compound	symmetry	case	method	remark	result
Sc₂AgSn	Fm3̄m, no. 225	-	vdW-DF-cx	-	lowest zone-center optical phonon frequency (negative if imaginary) 100.8 cm-1
LuHfZr2N	P4/mmm	-	r2SCAN	-	DOS near EF (about ±0.2 eV) 0.867 states/eV per atom; direction-averaged ωp 3.631 eV; intraband plasma frequency ωp (E ∥ ab) 3.805 eV; unscreened plasma frequency along c 3.256 eV; (ρλ)_avg over directions 13.54 10⁻¹⁶ Ω m²; ρλ perpendicular to the c-axis 12.18 10⁻¹⁶ Ω m²
Ba₂Pt₂Zn	R3̄m, no. 166	lattice parameters set to Ba₂Rh₂Zn values	PBEsol	without LO-TO splitting	ω_max(Γ) 178 cm-1
HfZrV₁₀	C2/m, no. 12	-	HISS	-	DOS near EF (about ±0.4 eV) 1.029 states/eV per atom
Y₂ScInN₄	P4mm, no. 99	-	PBEsol	-	mh* (harmonic average over directions) 0.368 m0; Hill shear modulus 106.8 GPa; VRH-averaged elastic modulus E 266.5 GPa; elastic modulus C11 336.2 GPa; elastic modulus C12 76.05 GPa
MgMoNi₂C	P4/mmm, no. 123	-	r2SCAN	-	cell volume per atom 12.2 A^3/atom
In5GaAl2O12	P1	+3% biaxial strain in the (100) plane	PBEsol	-	static relative permittivity 13.7
Ca₂La₂O₂S₃	C2/m, no. 12	-	LDA	-	cell volume per atom 22.1 A^3/atom
Cs4TlI5	I4	-	r2SCAN	-	maximum zone-centre vibrational frequency of the computational cell 71.90 cm-1
InGa₂As₃	I4̄m2, no. 119	-	PET-OMAD-S (machine-learned potential)	-	mean phonon thermal conductivity κph at a temperature of 300 K 14.84 W m-1 K-1; κL perpendicular to c at room temperature 16.37 W m-1 K-1; c-axis lattice thermal conductivity at room temperature 11.78 W m-1 K-1; isotropic average of the lattice thermal conductivity tensor at room temperature in the absence of isotopic disorder 14.94 W m-1 K-1
ZrNbIn	I4mm, no. 107	-	HSE06	-	DOS near EF (about ±0.2 eV) 0.760 states/eV per atom; mean Fermi speed 2.851 10⁵ m/s
matlockite-type BaFCl	-	-	HSE12s	without LO-TO splitting	ω_max(Γ) 284 cm-1
ScIn₃AlN₅	R3m, no. 160	-	PBEsol	-	E_f -0.55 eV/atom
Ca₆AlPbO₂	Fm3̄m, no. 225	-	LDA	-	bulk modulus B0 58 GPa
CdSiN₂	I4̄2d, no. 122	under 15 GPa	PBEsol	-	lowest zone-center optical phonon frequency (negative if imaginary) 128.1 cm-1; average ε∞ 5.642; directionally averaged long-wavelength refractive index 2.375; ne − no -0.070
MgZnSe₂	P4̄m2, no. 115	under 2 GPa	HSE06	-	theoretical minimum direct band gap 3.063 eV